DFT results

Task: estimate the DFT (r2SCAN) result for interstitial O at the (8 -9 1 12)/(3 2 -5 -18) asymmetric grain boundary (64°) of hcp Ru (site ranked 1 of 159 from the most stable by a learned potential, 0.8 solute atoms per nm²) (remark: not checked against measurements).
Answer: binding energy relative to the solute's most stable bulk Ru site, negative when bound -2.79 eV